{"compound": "La4IrP2F2", "space_group": "R-3m", "method": "DFT-r2SCAN", "theoretical density [g cm⁻³]": 6.58, "energy relative to competing phases [meV atom⁻¹]": 49, "atomisation energy per atom [eV/atom]": 5.78, "total DOS at the Fermi energy [per eV per atom]": 0.36}
{"compound": "BaMg15Zn16Te32", "space_group": "F222", "method": "HSEsol", "theoretical density [g cm⁻³]": 4.72}
{"compound": "AlRuO4", "space_group": "I4_1md", "method": "DFT-r2SCAN", "theoretical density [g cm⁻³]": 5.44, "atomisation energy per atom [eV/atom]": 5.53}
{"compound": "TlBa6Lu2Ta3O18", "space_group": "I4/m", "method": "DFT-r2SCAN", "theoretical density [g cm⁻³]": 8.23, "atomisation energy per atom [eV/atom]": 6.45}
{"compound": "MgSc2ZrO6", "space_group": "Ibca", "method": "DFT-r2SCAN", "theoretical density [g cm⁻³]": 4.21, "atomisation energy per atom [eV/atom]": 6.86}
{"compound": "KFeSiO4", "space_group": "Cc", "method": "r2SCAN+U", "theoretical density [g cm⁻³]": 2.91, "energy relative to competing phases [meV atom⁻¹]": -13}
{"compound": "Sr3V2O8", "space_group": "R-3m", "method": "DFT-r2SCAN", "theoretical density [g cm⁻³]": 4.48, "energy relative to competing phases [meV atom⁻¹]": -90, "atomisation energy per atom [eV/atom]": 6.01}
{"compound": "AgAuSe2", "space_group": "C2/m", "method": "r2SCAN+rVV10", "theoretical density [g cm⁻³]": 8.61, "energy relative to competing phases [meV atom⁻¹]": -5, "atomisation energy per atom [eV/atom]": 3.18, "total DOS at the Fermi energy [per eV per atom]": 0.14}
{"compound": "MnTi2O6", "space_group": "Pbcn", "method": "DFT-r2SCAN", "theoretical density [g cm⁻³]": 4.63, "energy relative to competing phases [meV atom⁻¹]": 26, "atomisation energy per atom [eV/atom]": 6.15}
{"compound": "Hf16Ni31CdAl16", "space_group": "I-43m", "method": "DFT-r2SCAN", "theoretical density [g cm⁻³]": 9.71, "energy relative to competing phases [meV atom⁻¹]": 40, "atomisation energy per atom [eV/atom]": 5.36, "total DOS at the Fermi energy [per eV per atom]": 0.69}
{"compound": "ThHf2N2", "space_group": "R-3m", "method": "DFT-r2SCAN", "theoretical density [g cm⁻³]": 12.67, "energy relative to competing phases [meV atom⁻¹]": 93, "atomisation energy per atom [eV/atom]": 7.09, "total DOS at the Fermi energy [per eV per atom]": 0.61}
{"compound": "Cu3Ge5P6", "space_group": "I-43m", "method": "r2SCAN+rVV10", "theoretical density [g cm⁻³]": 4.99, "energy relative to competing phases [meV atom⁻¹]": 84, "atomisation energy per atom [eV/atom]": 3.90}
{"compound": "Ca4Al2Sb2Se3", "space_group": "R-3m", "method": "DFT-r2SCAN", "theoretical density [g cm⁻³]": 3.85, "energy relative to competing phases [meV atom⁻¹]": 25, "atomisation energy per atom [eV/atom]": 4.07}
{"compound": "Zr5TlB8Bi", "space_group": "P3m1", "method": "r2SCAN+rVV10", "theoretical density [g cm⁻³]": 7.94, "energy relative to competing phases [meV atom⁻¹]": 55, "atomisation energy per atom [eV/atom]": 6.56, "total DOS at the Fermi energy [per eV per atom]": 0.22}
{"compound": "Rb2La2S3", "space_group": "R-3m", "method": "vdW-DF-cx", "theoretical density [g cm⁻³]": 3.85, "energy relative to competing phases [meV atom⁻¹]": 31, "total DOS at the Fermi energy [per eV per atom]": 0.40}
{"compound": "Y3Al3Mo2O12", "space_group": "Ia-3d", "method": "r2SCAN+U", "theoretical density [g cm⁻³]": 5.13, "energy relative to competing phases [meV atom⁻¹]": -5}
{"compound": "TiW2O6", "space_group": "P2_1/c", "method": "DFT-r2SCAN", "theoretical density [g cm⁻³]": 8.77, "energy relative to competing phases [meV atom⁻¹]": 46, "atomisation energy per atom [eV/atom]": 6.65}
{"compound": "Ti11Mo5N15", "space_group": "P3m1", "method": "DFT-r2SCAN", "theoretical density [g cm⁻³]": 6.62, "energy relative to competing phases [meV atom⁻¹]": 65, "atomisation energy per atom [eV/atom]": 6.34, "total DOS at the Fermi energy [per eV per atom]": 0.46}
{"compound": "CaW4Ru45Os6", "space_group": "P-6m2", "method": "DFT-r2SCAN", "theoretical density [g cm⁻³]": 13.85, "energy relative to competing phases [meV atom⁻¹]": 50, "atomisation energy per atom [eV/atom]": 6.51, "total DOS at the Fermi energy [per eV per atom]": 0.80}
{"compound": "BeSnN2", "space_group": "Pna21", "method": "r2SCAN+rVV10", "theoretical density [g cm⁻³]": 5.95, "energy relative to competing phases [meV atom⁻¹]": 12, "atomisation energy per atom [eV/atom]": 4.76}
{"compound": "YTaN2", "space_group": "P6_3/mmc", "method": "DFT-r2SCAN", "theoretical density [g cm⁻³]": 10.26, "energy relative to competing phases [meV atom⁻¹]": 24, "atomisation energy per atom [eV/atom]": 7.05, "total DOS at the Fermi energy [per eV per atom]": 0.02}
{"compound": "Ti6In2Al2N3", "space_group": "R-3m", "method": "DFT-r2SCAN", "theoretical density [g cm⁻³]": 5.47, "atomisation energy per atom [eV/atom]": 5.33, "total DOS at the Fermi energy [per eV per atom]": 0.381}
{"compound": "Cs2Na2PbSi11As10P2", "space_group": "Pm", "method": "DFT-r2SCAN", "theoretical density [g cm⁻³]": 3.48, "energy relative to competing phases [meV atom⁻¹]": 46, "atomisation energy per atom [eV/atom]": 3.60}
{"compound": "ScRu2Sb", "space_group": "Fm-3m", "method": "r2SCAN+rVV10", "theoretical density [g cm⁻³]": 9.66, "energy relative to competing phases [meV atom⁻¹]": -104, "atomisation energy per atom [eV/atom]": 5.75}